Calculated properties

1. Pb/1H-MoTe2 monolayer with one upper-face Te monovacancy (one Pb atom, no substrate), at the top of the penetration barrier: r2SCAN+rVV10 deformation energy of the sheet 6.26 eV
2. single Ca atom on freestanding monolayer 1H-MoSe2 with an O_Se substitutional defect in the upper face, at the top of the penetration barrier: r2SCAN+rVV10 deformation energy of the sheet 6.33 eV
3. one H atom on free-standing 1H-MoS2 monolayer containing one O_S substitution in the upper S sublayer, at the top of the permeation barrier: r2SCAN+rVV10 sheet deformation energy 0.45 eV, total spin magnetic moment 1 Bohr magnetons
4. lone niobium adatom on suspended monolayer 1H-MoSe2 with one Mo and three of its coordinating Se atoms missing, cut from the upper surface, at the top of the penetration barrier: r2SCAN+rVV10 deformation energy of the sheet 1.30 eV
5. one Se atom on suspended monolayer hexagonal BN with a 21.8° tilt boundary composed of pentagon and heptagon rings that has N–N bonds, through-sheet diffusion saddle point, relaxed defect differs above and below, one side chosen as upper: r2SCAN+rVV10 (remark: bonds of the sheet break open) sheet deformation energy 9.25 eV, total spin magnetic moment 0.00 Bohr magnetons
6. one S atom on free-standing monolayer 1H-MoS2 with O in place of one S of the upper face, at the top of the permeation barrier: r2SCAN+rVV10 (remark: bonds of the sheet break open; the guest pulls one of the sheet's atoms from its place; changing places with one of the sheet's atoms may be far easier) sheet deformation energy 7.63 eV, total spin magnetic moment 0.00 Bohr magnetons